Simulation summary

Zr<sub>3</sub>MoSi<sub>2</sub>Ge<sub>2</sub> (Pmm2); PET-OMAD-S (machine-learned potential) (remark: without LO-TO splitting); highest phonon wavenumber at q = 0 (without LO–TO splitting) 376 cm⁻¹
LaAuO2 (R-3m), +1% biaxial strain in the (0001) plane; BLYP; wavenumber of the lowest-lying optical phonon at the Brillouin zone centre (negative if imaginary) 76.92 cm⁻¹
In<sub>5</sub>P<sub>4</sub>Sb (Cm); HSE06 hybrid DFT (remark: without LO-TO splitting); highest phonon wavenumber at q = 0 (without LO–TO splitting) 334 cm⁻¹
AtCl3 (Cmc21); rVV10 (remark: doubtful: it relaxed to a cell whose proportions differ from the given one's by over 8%); wavenumber of the lowest-lying optical phonon at the Brillouin zone centre (negative if imaginary) 39.47 cm⁻¹